DFT results

formula; system; functional; surface energy [J/m2]
Ruddlesden–Popper Ba₃Sn₂O₇; (001) surface; DFT-r2SCAN; 0.54